Simulation summary

At the PET-OMat-S (machine-learned potential) level, Cd$_{2}$HgZnSe$_{4}$ in Cm, monoclinic (biaxially strained by -2% in the (001) plane) shows a volume per atom of 27.9 Å³/atom.
According to MACE-MPA-0 (machine-learned potential), IrCoSi$_{2}$ in P2$_{1}$, monoclinic (biaxially strained by +1% in the (001) plane) has an E$_{strained}$ − E$_{unstrained}$ of 2.446 meV atom⁻¹ and an average in-plane stress (σ$_{xx}$ + σ$_{yy}$)/2 (tensile > 0) of 3.192 GPa.
At the HSE06@PBE level, a sheet of BN (isotropic in-plane strain of -1.5%) shows a calculated direct band gap of 6.247 eV.
According to vdW-DF2, Mg3Ag4In in R-3m (-0.5% biaxial strain in the (0001) plane) has a density of states N(E) averaged over approximately E$_{F}$ ± 0.2 eV of 0.279 states/eV per atom.
At the PBEsol level, Rb2Sn2O5 in P4/mmm shows a volume per atom of 16.2 Å³/atom.
According to PBE, ZrMoS$_{5}$ in Pm, monoclinic has a mass density of 3.383 g/cm3, an average nearest-neighbor distance of 2.376 Å, a lattice parameter a of 4.799 Å, a b lattice parameter of 4.557 Å, a unit-cell parameter c of 7.824 Å and a lattice angle β of the conventional cell of 94.54 °.
At the PET-MAD-S 1.6 (machine-learned potential) level, LiAlPCl in P6$_{3}$mc, hexagonal shows a volume per atom of 23.0 Å³/atom.
According to PBE+U, NaVF$_{4}$ in P2$_{1}$/c, monoclinic has a magnetic moment of 0.33 μB/atom.
At the PET-OMAD-S (machine-learned potential) level, InGaB2N4 in P3m1 (remark: doubtful: the cell is unstable against strain in DFT) shows a VRH shear modulus G of 71.92 GPa, a VRH-averaged elastic modulus E of 193.3 GPa, a c$_{11}$ of 266.0 GPa, a c$_{12}$ of 177.8 GPa, a c$_{13}$ of 107.7 GPa and a c$_{33}$ of 597.7 GPa.
According to PBE, La$_{2}$PtAlSn$_{2}$ in Imm2, orthorhombic (biaxially strained by +0.8% in the (001) plane) has a longest Sn bond length in the first coordination shell of 2.660 Å and an out-of-plane strain ε$_{⊥}$ for the (001) orientation of -0.598 %.
At the MACE-MPA-0 (machine-learned potential) level, Ge$_{7}$Se$_{6}$Te in C2/m, monoclinic shows a VRH shear modulus G of 32.40 GPa, a VRH-averaged elastic modulus E of 82.53 GPa, a Poisson's ratio from the Hill-averaged bulk and shear moduli of 0.274, a longitudinal wave velocity of the polycrystalline aggregate of 4.286 km/s, a shear sound speed (polycrystalline) of 2.393 km/s and a Θ$_{D}$ (elastic) of 277.8 K.
At the PBE level, Fe3PdN in Pm-3m shows a volume per atom of 11.5 Å³/atom.